First-principles data

Calculations on 19H-silicon carbide with r2SCAN (remark: signs depend on the cell's orientation) yield a r51^el of 0.53 pm/V, a r13^el of 0.55 pm/V, a r33^el of -0.87 pm/V and a r22^el of -0.12 pm/V.